Computed values

Crystal & System & Functional & Mean d_F-Mo to the surface prior to the kick [angstrom] & Bader effective charge of the struck fluorine atom before momentum transfer [e] & Mean partial charge from Bader analysis on the molybdenum attached to it before momentum transfer [e] \\
\hline
initially clean Mo(100) with 10.1 F atoms added per nm² & recoil ejection of F from the surface, kick along the outward normal to the F atom, which has 2 F-Mo bonds to the surface and is outermost, 0.79 nm² cell at 0 K & DFT (r2SCAN) & 2.12 & -0.66 & 0.59 \\